Calculated properties

Crystal & Symmetry & Case & Functional & Remark & Relaxed work of separation (both faces together, for the lowest structure found in r2SCAN) [J/m²] \\
\hline
NiSi & Pnma & cleavage on the (100) plane, MnP-type structure, axes b < a < c, with a stepped cut in a cell of 6.49 × 6.49 Å at 118° & RPBE on rescaled r2SCAN geometries & not checked against measurements; may depend on the slab's thickness & 3.57 \\